{"formula": "non-crystalline In–Ga–Zn oxide with [In]:[Ga]:[Zn] = 3:2:1", "case": "In atom (neighbours O at 2.06, 2.07, 2.10 and 2.15 Å; H at 1.87 Å; nearest metal In at 3.32 Å; 1.87 Å from the defect) at an O vacancy holding one H (charge -1; as H on metal; the missing O was bonded to 3 In and 1 Ga; nearest metals Ga at 1.6 Å, In at 1.7 Å, In at 2.3 Å, In at 2.5 Å and Ga at 3.7 Å)", "xc": "HSE06 on r2SCAN geometries", "remark": "such values missed their lab check, which had only other elements; a learned potential made the glass; it may ionize in a larger cell; metals trap two of the electrons, and in HSE06 such forms are almost never as stable as charge +1", "quadrupole coupling C_Q of ¹¹⁵In [MHz]": 117, "field-gradient asymmetry η": 0.74}
{"formula": "amorphous InGaZnO₄ generated with a cooling rate of 270 K/ps", "case": "In atom (bonded to 5 O at 2.04 to 2.39 Å), pristine structure from quench run 2", "xc": "HSE06 on r2SCAN geometries", "remark": "such values missed their lab check, which had only other elements; a learned potential made the glass", "quadrupole coupling C_Q of ¹¹⁵In [MHz]": 197}
{"formula": "non-crystalline In–Ga–Zn oxide with [In]:[Ga]:[Zn] = 1:1:2", "case": "In atom (bonded to 5 O; 3.47 Å from the defect) at an O vacancy holding one H (charge +1; as H on metal; the missing O was bonded to 1 In and 2 Zn; nearest metals Zn at 1.8 Å, Zn at 1.9 Å, In at 2.8 Å, Zn at 2.8 Å and Zn at 3.3 Å)", "xc": "LAK on r2SCAN geometries", "remark": "such values missed their lab check, which had only other elements; a learned potential made the glass", "quadrupole coupling C_Q of ¹¹⁵In [MHz]": 301}
{"formula": "non-crystalline In–Ga–Zn oxide with [In]:[Ga]:[Zn] = 2:2:1", "case": "In atom (neighbours O at 2.12, 2.16, 2.21, 2.41, 2.50 and 2.55 Å; H at 1.92 Å; nearest metal Ga at 2.97 Å; 1.92 Å from the defect) at interstitial H (charge -1; as H on metal; nearest metals In at 1.9 Å, In at 2.0 Å, Ga at 2.8 Å, Ga at 3.0 Å and In at 3.3 Å)", "xc": "LAK on r2SCAN geometries", "remark": "such values missed their lab check, which had only other elements; a learned potential made the glass; usually not the lowest form at this charge", "quadrupole coupling C_Q of ¹¹⁵In [MHz]": 304, "field-gradient asymmetry η": 0.10}
{"formula": "non-crystalline In–Ga–Zn oxide with [In]:[Ga]:[Zn] = 4:1:1", "case": "In atom (bonded to 6 O; to 5 O without the defect; 2.72 Å from the defect) at interstitial H (charge +1; as a hydroxyl; nearest metals Zn at 2.3 Å, In at 2.6 Å, Ga at 2.7 Å, In at 2.7 Å and In at 2.9 Å)", "xc": "LAK on r2SCAN geometries", "remark": "such values missed their lab check, which had only other elements; a learned potential made the glass; includes a lasting rearrangement of the glass", "quadrupole coupling C_Q of ¹¹⁵In [MHz]": 294}
{"formula": "non-crystalline In–Ga–Zn oxide with [In]:[Ga]:[Zn] = 4:2:3", "case": "In atom (bonded to 6 O; 3.51 Å from the defect) at interstitial H (charge +1; as a hydroxyl; nearest metals Zn at 2.3 Å, Zn at 2.4 Å, Zn at 2.4 Å, In at 2.5 Å and Ga at 3.0 Å)", "xc": "LAK on r2SCAN geometries", "remark": "such values missed their lab check, which had only other elements; a learned potential made the glass", "quadrupole coupling C_Q of ¹¹⁵In [MHz]": 290}
{"formula": "non-crystalline In-Ga oxide of metal composition In:Ga = 1:1", "case": "In atom (with a share of the trapped electrons; neighbours O at 2.09, 2.13, 2.19 and 2.26 Å; nearest metal Ga at 3.01 Å; 1.82 Å from the defect) at an O vacancy (charge 0; the missing O was bonded to 3 In and 1 Ga; nearest metals Ga at 1.8 Å, In at 1.8 Å, In at 2.2 Å, In at 2.5 Å and Ga at 3.3 Å)", "xc": "LAK on r2SCAN geometries", "remark": "such values missed their lab check, which had only other elements; a learned potential made the glass", "quadrupole coupling C_Q of ¹¹⁵In [MHz]": 166, "field-gradient asymmetry η": 0.48}
{"formula": "non-crystalline In–Ga–Zn oxide with [In]:[Ga]:[Zn] = 5:1:3", "case": "In atom (bonded to 5 O and 1 H; to 5 O without the defect; 2.30 Å from the defect) at an O vacancy holding two H (charge +2; as one H on metal and a hydroxyl; the missing O was bonded to 3 In and 1 Ga; nearest metals Ga at 1.8 Å, In at 2.3 Å, In at 2.3 Å, In at 2.3 Å and In at 3.5 Å)", "xc": "HSE06 on r2SCAN geometries", "remark": "such values missed their lab check, which had only other elements; a learned potential made the glass", "quadrupole coupling C_Q of ¹¹⁵In [MHz]": -296}
{"formula": "non-crystalline In–Ga–Zn oxide with [In]:[Ga]:[Zn] = 5:1:6", "case": "In atom (bonded to 5 O at 2.04 to 2.28 Å), pristine structure from quench run 3", "xc": "LAK on r2SCAN geometries", "remark": "such values missed their lab check, which had only other elements; a learned potential made the glass", "quadrupole coupling C_Q of ¹¹⁵In [MHz]": -252}
{"formula": "non-crystalline In-Zn oxide of metal composition In:Zn = 1:1", "case": "In atom (bonded to 5 O and 1 H; to 6 O without the defect; 2.14 Å from the defect) at an O vacancy holding one H (charge +1; as H on metal; the missing O was bonded to 3 In and 1 Zn; nearest metals Zn at 2.0 Å, In at 2.2 Å, In at 2.2 Å, In at 2.7 Å and Zn at 3.3 Å)", "xc": "HSE06 on r2SCAN geometries", "remark": "such values missed their lab check, which had only other elements; a learned potential made the glass", "quadrupole coupling C_Q of ¹¹⁵In [MHz]": -102}
{"formula": "non-crystalline In–Ga–Zn oxide with [In]:[Ga]:[Zn] = 10:1:1", "case": "In atom (bonded to 6 O; 3.41 Å from the defect) at an O vacancy holding one H (charge +1; as H on metal; the missing O was bonded to 3 In; nearest metals In at 2.0 Å, In at 2.3 Å, In at 2.4 Å, In at 3.1 Å and In at 3.6 Å)", "xc": "r2SCAN meta-GGA", "remark": "such values missed their lab check, which had only other elements; a learned potential made the glass", "quadrupole coupling C_Q of ¹¹⁵In [MHz]": -222, "field-gradient asymmetry η": 0.59}
{"formula": "non-crystalline In–Ga–Zn oxide with [In]:[Ga]:[Zn] = 2:3:1", "case": "In atom (bonded to 5 O; 3.51 Å from the defect) at interstitial H (charge +1; as a hydroxyl; nearest metals Ga at 2.4 Å, Zn at 2.8 Å, In at 2.8 Å, In at 3.4 Å and In at 3.5 Å)", "xc": "HSE06 on r2SCAN geometries", "remark": "such values missed their lab check, which had only other elements; a learned potential made the glass", "quadrupole coupling C_Q of ¹¹⁵In [MHz]": -159}
{"formula": "non-crystalline In-Zn oxide of metal composition In:Zn = 2:1", "case": "In atom (bonded to 4 O and 1 H; to 5 O without the defect; 1.86 Å from the defect) at an O vacancy holding two H (charge +2; as one H on metal and a hydroxyl; the missing O was bonded to 2 In and 2 Zn; nearest metals In at 2.0 Å, Zn at 2.1 Å, In at 2.7 Å, Zn at 3.3 Å and Zn at 3.4 Å)", "xc": "r2SCAN meta-GGA", "remark": "such values missed their lab check, which had only other elements; a learned potential made the glass", "quadrupole coupling C_Q of ¹¹⁵In [MHz]": 254, "field-gradient asymmetry η": 0.48}
{"formula": "amorphous In-Zn oxide (In:Zn = 5:1)", "case": "In atom (bonded to 6 O at 2.13 to 2.34 Å), defect-free, quenched sample 2", "xc": "LAK on r2SCAN geometries", "remark": "such values missed their lab check, which had only other elements; a learned potential made the glass", "quadrupole coupling C_Q of ¹¹⁵In [MHz]": -98}
{"formula": "non-crystalline In-Ga oxide of metal composition In:Ga = 3:1", "case": "In atom (bonded to 6 O; 3.80 Å from the defect) at interstitial H (charge +1; as a hydroxyl; nearest metals Ga at 2.4 Å, In at 2.5 Å, Ga at 2.5 Å, In at 2.6 Å and In at 3.3 Å)", "xc": "r2SCAN meta-GGA", "remark": "such values missed their lab check, which had only other elements; a learned potential made the glass", "quadrupole coupling C_Q of ¹¹⁵In [MHz]": -245, "field-gradient asymmetry η": 0.24}
{"formula": "amorphous In-Ga-Zn oxide (In:Ga:Zn = 3:1:2)", "case": "In atom (bonded to 6 O; 3.73 Å from the defect) at interstitial H (charge -1; as H on metal; nearest metals Zn at 1.6 Å, Zn at 1.7 Å, Ga at 3.1 Å, In at 3.3 Å and In at 3.3 Å)", "xc": "LAK on r2SCAN geometries", "remark": "such values missed their lab check, which had only other elements; a learned potential made the glass; usually not the lowest form at this charge; the sign means little, as η is near 1", "quadrupole coupling C_Q of ¹¹⁵In [MHz]": -153}